Simulation summary

When a surface Mo atom (bonded to O and 10 Mo, and to 2 C of the adsorbate; 1.1 Å below the adsorbate-free surface's top heavy atom) beside intact adsorbed C2H4 on Mo(110), with half a layer of O in threefold hollows (2×1) (coverage 0.89 per nm²) is calculated with PBEsol ΔSCF on r2SCAN+rVV10 geometries (remark: a bond of the surface opens), the Mo 3d5/2 BE (vs. E<sub>F</sub>, one-point calibration to experiment) is 228.03 eV and the molybdenum 3d5/2 core-electron binding energy shift (ΔCEBE) from the same level in the substrate is 0.13 eV.